Simulation summary

gas-phase dissociative ionization e⁻ + MoMe3 → MoMe2 + CH3⁺ + 2 e⁻ by CCSD(T)//ωB97X-D3(BJ) (remark: not checked against measurements) => thermodynamic energy threshold E_thr at 0 K 12.29 eV
gas-phase dissociative electron attachment e⁻ + Cu(NHMe) → Cu⁻ + NHMe by ωB97M-V//ωB97X-D3(BJ) (remark: not checked against measurements) => thermodynamic energy threshold E_thr at 0 K 1.06 eV
gas-phase dissociative ionization e⁻ + Si(NMe2)(OMe)2 → Si(OMe)2⁺ + NMe2 + 2 e⁻ by PBE0-D3(BJ)//ωB97X-D3(BJ) (remark: not checked against measurements) => thermodynamic energy threshold E_thr at 0 K 10.39 eV
gas-phase dissociative electron attachment e⁻ + nPr → C2H5⁻ + CH2, parent molecule: propyl radical by r²SCAN-D4//ωB97X-D3(BJ) (remark: not checked against measurements) => thermodynamic energy threshold E_thr at 0 K 4.37 eV
gas-phase dissociative ionization e⁻ + iPr → CMe2⁺ + H + 2 e⁻, parent molecule: isopropyl radical by r²SCAN-D4//ωB97X-D3(BJ) (remark: not checked against measurements) => thermodynamic energy threshold E_thr at 0 K 11.78 eV
gas-phase dissociative electron attachment e⁻ + ZrCl3(NHMe) → ZrCl2(NHMe)⁻ + Cl by PBE0-D3(BJ)//ωB97X-D3(BJ) (remark: not checked against measurements) => thermodynamic energy threshold E_thr at 0 K 4.24 eV
gas-phase ion-pair formation e⁻ + TaF4(NHtBu) → TaF3(NHtBu)⁺ + F⁻ + e⁻ by PBE0-D3(BJ)//ωB97X-D3(BJ) (remark: not checked against measurements) => thermodynamic energy threshold E_thr at 0 K 9.00 eV
gas-phase dissociative ionization e⁻ + RhCp(cod) → RhCp + cod⁺ + 2 e⁻, cod: 1,5-cyclooctadiene by PBE0-D3(BJ)//ωB97X-D3(BJ) (remark: not checked against measurements) => thermodynamic energy threshold E_thr at 0 K 11.95 eV